Calculated properties

Crystal & System & Method & Remark & log10 k∞ (s⁻¹) at 200 °C & log10 k∞ (s⁻¹) at 300 °C & log10 k∞ (s⁻¹) at 400 °C \\
\hline
the gas-phase reaction BH2Br → BH + HBr & - & transition-state theory on PBE0-D3(BJ) & not checked against measurements; the saddle lies below the separated products & -33.2 & -24.7 & -18.7 \\
the gas-phase reaction SbH2(NEt2) → SbH3 + EtN=CHMe & - & transition-state theory on r2SCAN-D4//PBE0-D3(BJ) & not checked against measurements & -13.3 & -8.7 & -5.3 \\
gas-phase reaction GaMe2(nBu) → GaHMe2 + C4H8 & C4H8: 1-butene & transition-state theory on CCSD(T)//PBE0-D3(BJ) & not checked against measurements & -2.4 & 0.3 & 2.3 \\
gas-phase reaction BiH2(tBu) → BiH + isobutane & - & transition-state theory on CCSD(T)//PBE0-D3(BJ) & not checked against measurements; the products need a change of spin & -2.6 & 0.2 & 2.2 \\
gas-phase reaction GaH2(hmds) → GaH + SiMe3(NHSiMe3) & hmds: bis(trimethylsilyl)amido & transition-state theory on ωB97M(2)//PBE0-D3(BJ) & not checked against measurements & -14.1 & -9.4 & -6.0 \\
gas-phase reaction Ge(NEt2)2 → GeH(NEt2) + EtN=CHMe & - & transition-state theory on ωB97M(2)//PBE0-D3(BJ) & not checked against measurements & -2.1 & 0.6 & 2.6 \\
gas-phase reaction Cu(OEt) → CuH + MeCHO & - & transition-state theory on CCSD(T)//PBE0-D3(BJ) & not checked against measurements & 2.6 & 4.4 & 5.8 \\
gas-phase reaction GeH3(SH) → GeH2 + H2S & - & transition-state theory on r2SCAN-D4//PBE0-D3(BJ) & not checked against measurements; the saddle lies below the separated products & -7.0 & -3.3 & -0.8 \\
gas-phase reaction AlH2(NEt2) → AlH2(NHEt) + C2H4 & - & transition-state theory on r2SCAN-D4//PBE0-D3(BJ) & not checked against measurements & -19.2 & -13.4 & -9.3 \\
gas-phase reaction In(OiPr)3 → InH(OiPr)2 + Me2CO & - & transition-state theory on ωB97M(2)//PBE0-D3(BJ) & not checked against measurements & 0.0 & 2.6 & 4.4 \\
gas-phase reaction AlMe2(NiPr2) → AlHMe2 + iPrN=CMe2 & - & transition-state theory on CCSD(T)//PBE0-D3(BJ) & not checked against measurements; the saddle lies below the separated products & -2.1 & 0.6 & 2.5 \\
the gas-phase reaction AsH2(CF3) → AsH + CHF3 & - & transition-state theory on r2SCAN-D4//PBE0-D3(BJ) & not checked against measurements; the products need a change of spin & -14.0 & -9.2 & -5.8 \\
gas-phase reaction GaH2F → GaH + HF & - & transition-state theory on r2SCAN-D4//PBE0-D3(BJ) & not checked against measurements & -10.5 & -6.2 & -3.3 \\
the gas-phase reaction AsH2(SH) → AsH + H2S & - & transition-state theory on CCSD(T)//PBE0-D3(BJ) & not checked against measurements; the products need a change of spin & -8.6 & -4.7 & -2.0 \\
gas-phase reaction ZnH(OEt) → Zn + EtOH & - & transition-state theory on ωB97M(2)//PBE0-D3(BJ) & not checked against measurements & -16.3 & -11.0 & -7.3 \\
gas-phase reaction ZnH(NEtMe) → ZnH(NHMe) + C2H4 & - & transition-state theory on r2SCAN-D4//PBE0-D3(BJ) & not checked against measurements & -15.5 & -10.4 & -6.8 \\
the gas-phase reaction Hf(MeCp)(NMe2)3 → Hf(MeCp)H(NMe2)2 + MeN=CH2 & - & transition-state theory on ωB97M-V//PBE0-D3(BJ) & not checked against measurements & -8.9 & -5.1 & -2.5 \\
the gas-phase reaction Ta(nBu)Cl4 → TaHCl4 + C4H8 & C4H8: 1-butene & transition-state theory on CCSD(T)//PBE0-D3(BJ) & not checked against measurements; the saddle lies below the separated products & 2.9 & 4.7 & 5.9 \\
gas-phase reaction TiCp2HMe → TiCp2 + CH4 & - & transition-state theory on ωB97M(2)//PBE0-D3(BJ) & not checked against measurements; the products need a change of spin & 5.3 & 6.6 & 7.5 \\
gas-phase reaction GeMe3(NHiPr) → GeHMe3 + HN=CMe2 & - & transition-state theory on ωB97M-V//PBE0-D3(BJ) & not checked against measurements & -19.9 & -14.2 & -10.1 \\
gas-phase reaction CrO2(NMe2)2 → CrO2H(NMe2) + MeN=CH2 & - & transition-state theory on ωB97M(2)//PBE0-D3(BJ) & not checked against measurements & -10.1 & -6.0 & -3.1 \\
the gas-phase reaction MoHBr3 → MoBr2 + HBr & - & transition-state theory on ωB97M(2)//ωB97M-V & not checked against measurements; the products need a change of spin & -14.1 & -9.1 & -5.6 \\
the gas-phase reaction PH2(tBu) → PH3 + Me2C=CH2 & - & transition-state theory on ωB97M-V//PBE0-D3(BJ) & not checked against measurements & -18.2 & -12.6 & -8.6 \\
the gas-phase reaction Si(OMe)3(OiPr) → SiH(OMe)3 + Me2CO & - & transition-state theory on r2SCAN-D4//PBE0-D3(BJ) & not checked against measurements & -17.5 & -12.2 & -8.3 \\